## bare rutile TiO2(110), ordered monolayer of the phosphonic acid C11H26NO3P (R-PO(OH)2 → RPO3H* + H*, R = 11-aminoundecyl, H* on a surface anion), 5.23 molecules per nm², 2 per cell
optB88-vdW on rev-vdW-DF2 geometries results
remark: not checked against measurements; sensitive to the slab's thickness; not every molecule is bonded to the surface; protons moved, so the layer isn't quite the equation's product
monolayer formation energy per molecule from the uncoated substrate and the vapor (negative values favorable): -3.38 eV

## clean (10-10) facet of GaN, ordered monolayer of the phosphonic acid C2H7O3P (R-PO(OH)2 → RPO3H* + H*, R = ethyl, H* on a surface anion), 2.43 molecules per nm², 2 per cell
rev-vdW-DF2 results
remark: not checked against measurements; protons moved, so the layer isn't quite the equation's product
monolayer formation energy per molecule from the uncoated substrate and the vapor (negative values favorable): -5.20 eV
areal reaction energy ΔE/A (uncoated surface and gas as reference, ΔE < 0 favorable): -12.7 eV/nm²

## bare RuAl(110), ordered monolayer of the thiol C11H24OS (R-SH → RS* + ½ H2, R = 11-hydroxyundecyl), 5.32 molecules per nm², 2 per cell
BEEF-vdW on rev-vdW-DF2 geometries results
remark: not checked against measurements; r2SCAN+rVV10's magnetism here may be an artefact
monolayer formation energy per molecule from the uncoated substrate and the vapor (negative values favorable): -2.44 eV
WF of the uncoated surface: 4.91 eV

## bare Pt(111), ordered monolayer of the carboxylic acid C12H22O2 (R-COOH → RCOO* + ½ H2, R = undec-10-enyl), 3.75 molecules per nm², 1 per cell
rev-vdW-DF2 results
remark: not checked against measurements
monolayer formation energy per molecule from the uncoated substrate and the vapor (negative values favorable): -1.05 eV
areal reaction energy ΔE/A (uncoated surface and gas as reference, ΔE < 0 favorable): -3.9 eV/nm²
WF of the uncoated surface: 5.99 eV

## clean (10-10) facet of AlN, ordered monolayer of the phosphonic acid C2H7O3P (R-PO(OH)2 → RPO3H* + H*, R = ethyl, H* on a surface anion), 2.59 molecules per nm², 2 per cell
rev-vdW-DF2 results
remark: not checked against measurements; protons moved, so the layer isn't quite the equation's product
monolayer formation energy per molecule from the uncoated substrate and the vapor (negative values favorable): -6.57 eV
areal reaction energy ΔE/A (uncoated surface and gas as reference, ΔE < 0 favorable): -17.0 eV/nm²

## clean (100) facet of MgO, ordered monolayer of the phosphonic acid C10H6F17O3P (R-PO(OH)2 → RPO3H* + H*, R = 1H,1H,2H,2H-perfluorodecyl, H* on a surface anion), 3.25 molecules per nm², 2 per cell
r²SCAN+rVV10 on rev-vdW-DF2 geometries results
remark: not checked against measurements
monolayer formation energy per molecule from the uncoated substrate and the vapor (negative values favorable): -3.24 eV

## bare (001) face of tetragonal W2N adopting the β-Mo2N structure, ordered monolayer of the carboxylic acid C5H10O2 (R-COOH → RCOO* + ½ H2, R = butyl), 5.46 molecules per nm², 1 per cell
BEEF-vdW on rev-vdW-DF2 geometries results
remark: not checked against measurements; the uncoated surface has a lower, rebuilt form
monolayer formation energy per molecule from the uncoated substrate and the vapor (negative values favorable): -2.70 eV

## bare rutile SnO2(110), ordered monolayer of the carboxylic acid C13H10O2 (R-COOH → RCOO* + H*, R = biphenyl-4-yl, H* on a surface anion), 3.11 molecules per nm², 2 per cell
r²SCAN+rVV10 on rev-vdW-DF2 geometries results
remark: not checked against measurements; sensitive to the slab's thickness
monolayer formation energy per molecule from the uncoated substrate and the vapor (negative values favorable): -3.18 eV

## pristine Ag(111), ordered monolayer of the sulfonic acid C12H26O3S (R-SO3H → RSO3* + ½ H2, R = dodecyl), 3.97 molecules per nm², 2 per cell
optB88-vdW on rev-vdW-DF2 geometries results
remark: not checked against measurements
monolayer formation energy per molecule from the uncoated substrate and the vapor (negative values favorable): -2.27 eV

## pristine (10-10) surface of wurtzite ZnO, ordered monolayer of the thiol C6H6S (R-SH → RS* + H*, R = phenyl, H* on a surface anion), 2.39 molecules per nm², 2 per cell
rev-vdW-DF2 results
remark: not checked against measurements
monolayer formation energy per molecule from the uncoated substrate and the vapor (negative values favorable): -2.31 eV
areal reaction energy ΔE/A (uncoated surface and gas as reference, ΔE < 0 favorable): -5.5 eV/nm²